compound & case & functional & remark & activation energy for reaction out of the adsorbed state from the Arrhenius equation at 250 °C [eV] & log10 of the rate constant from the adsorbed state in s⁻¹ at 250 °C & log10 of the reaction probability at 250 °C \\
\hline
W(110) (clean surface) & reaction [C8H19O3P]* + Mo(CO)6 → [C8H19O3P]Mo(CO)5* + CO at a full inhibitor layer of octylphosphonic acid (bound by OctPO3H2 → PC8H18O3* + ½ H2; 5.4 per nm²), 1.48 nm² cell, gas at 10 Pa & transition-state theory on rev-vdW-DF2//r2SCAN+rVV10 & not checked against measurements; from a constrained structure, not a true saddle; with estimated vibrations & 7.22 & -59.5 & -72.5 \\